Crystal  Case  Functional  Remark  ΔBE(O 1s) relative to the O mean in the defect-free film [eV]
amorphous InGaZnO4 of low density (4.75 g/cm³)  O atom (neighbours Zn at 1.95 Å (which has 3 O), Zn at 2.09 Å (3 O), In at 2.15 Å (5 O), In at 2.18 Å (5 O); 2.77 Å from the defect) at an O vacancy holding one H (charge -1; as H on metal; the missing O was bonded to 1 In and 3 Zn; nearest metals Zn at 1.7 Å, In at 2.0 Å, Zn at 2.3 Å, Zn at 3.1 Å and Zn at 3.2 Å)  r2SCAN ΔSCF  not checked against measurements; a learned potential made the glass; it may ionize in a larger cell; metals trap two of the electrons, and in HSE06 such forms are almost never as stable as charge +1; without the cell's charged background, about 0.2 eV higher per unit of positive charge  0.18